Simulation summary

- Q³ α-cristobalite SiO₂(101) surface (4.9 SiOH nm⁻²), band of the Si-O stretch of OH bonded to Hf and Si (mixed with the torsion of OH bonded to Si; 2 modes per cell) at the reacting site before the step Hf-O-H* + GaMe3 → Hf-O-GaMe2* + CH4 (earlier: HfCl4 binds at O-H and loses Cl as HCl, then H2O replaces the grafted group's Cl with OH, releasing HCl (three times)), in-plane cell area of 1.6 nm²: rev-vdW-DF2 (remark: not checked against measurements) IR intensity per cell with the field normal to the surface 29 km/mol